When Y2AlCrO6 (P21/c) is calculated with r2SCAN+U shifted to the HSE06 gap, the principal refractive index at 589 nm (axis nearly normal to the ab plane) is 2.00, the refractive index at 589 nm in a direction 16° from the b axis is 2.02 and the real part of the refractive index at 589 nm with the electric field 18° off the a axis is 2.02.

We ran DFT (r2SCAN) on Li2Pd (P6/mmm) and found that its wavelength of the reflectance dip is 650 nm and its reflectance at the local minimum of the reflection spectrum is 56 %.

We ran hybrid DFT (HSE06) on AgCuF3 (C2/c) and found that its largest unsigned sphere-projected magnetic moment among copper sites is 0.82 μ_B.

When ZnInSnCl5 (C2/c) is calculated with r2SCAN+rVV10, the nearest-neighbour bond length d(Zn–Cl) is 2.27 Å, the nearest-neighbour bond length d(Sn–Cl) is 2.73 Å and the nearest-neighbour bond length d(In–Cl) is 2.94 Å.

When BaAgInSe3 (P21/m) is calculated with r2SCAN+rVV10, the elastic tensor component C46 is 0.9 GPa.

When NaLaZnTe3 (Cmcm) is calculated with r2SCAN+rVV10, the number of 5d electrons per lanthanum atom in filled states is 1.9, the number of 4f electrons per lanthanum atom in filled states is 0.2, the normalized first moment of the occupied La 4f projected density of states about the VBM is -0.91 eV, the number of 3d electrons per zinc atom in filled states is 10, the normalized first moment of the occupied Zn 3d projected density of states about the VBM is -6.77 eV and the number of 5s electrons per tellurium atom in filled states is 1.8.

When Ca2PdSn6 (Amm2) is calculated with DFT (r2SCAN), the real part ε1 of the complex permittivity for 633 nm light is -4.0 and the dielectric loss factor ε″ at 633 nm wavelength is 19.

We ran r2SCAN+U on Ac3Ga2CrO9 (P-3m1) and found that its ΔE_hull is 2 meV atom⁻¹, its theoretical density is 9.18 g/cm3 and its formation energy E_f calculated with spin–orbit coupling (SOC) is -3.092 eV atom⁻¹.